DFT results

r2SCAN gives SnV2C MAX phase a ΔH_f of -0.39 eV per atom.

r²SCAN+rVV10 predicts that KBr7 in Cmcm has an E above hull of 57 meV/atom, a crystal binding energy relative to isolated atoms of 1.87 eV per atom and a theoretical density of 3.60 g cm⁻³.

r²SCAN with spin–orbit coupling predicts that AlLi3As2 in Ibam, #72 has a hole-band spin splitting of 0.00 meV, a spin-splitting coefficient α_VB of 0.00 eV Å, a magnitude of the conduction-band spin splitting of 0.00 meV and a spin-splitting coefficient α_CB of 0.00 eV Å.

r2SCAN gives VAgCeO5 in C2/c, #15 a calculated direct gap E_g^dir of 1.74 eV.

r2SCAN gives Pt2PdSr in R-3m, #166 a ⟨V_Bader⟩(Sr) of 16.9 Å^3, a ⟨V_Bader⟩(Pd) of 17.8 Å^3 and a ⟨V_Bader⟩(Pt) of 21.1 Å^3.

r2SCAN predicts that SnMo4GeC2 in P-6m2, #187 has a Drude plasma frequency of 4.46 eV, an RMS Fermi velocity of 4.37 ×10⁵ m/s, a ρλ of 11.2 ×10⁻¹⁶ Ω m², a smallest intraband plasma frequency of 3.36 eV, a Drude plasma energy (maximum over directions) of 4.92 eV and a product of resistivity and electron mean free path along the most favourable axis of 9.12 ×10⁻¹⁶ Ω m².

r²SCAN+rVV10 gives UH4I5 in I4, #79 an electron occupation of the 6d subshell per uranium atom of 2.7, an electron occupation of the 5f subshell per uranium atom of 2.9, an occupied U 5f band center relative to the valence band maximum of -0.83 eV, an electron occupation of the 1s subshell per hydrogen atom of 1.0, an occupied H 1s band center relative to the valence band maximum of -4.39 eV and an electron occupation of the 5p subshell per iodine atom of 5.0.

r2SCAN predicts that MnHf2Si2 in C2/m, #12 has an elastic stiffness C46 of -0.2 GPa.

r²SCAN+rVV10 predicts that C16H18O2S in P21 has a ΔH_f of -0.12 eV per atom.

r2SCAN gives Zn2IrMg4 in R-3m, #166 a CIELAB lightness L* of 84, a CIELAB a* of 0.00, a CIELAB b* of 4 and a chroma (C*_ab) of 4.

r2SCAN gives Li3TbBi2 in P-3m1 (remark: 4f levels left out) a calculated electronic band gap E_g with SOC included of 0.00 eV.

r²SCAN with spin–orbit coupling predicts that Li5PS4F2 in Amm2, #38 has a hole-band spin splitting of 0.00 meV and a magnitude of the conduction-band spin splitting of 0.00 meV.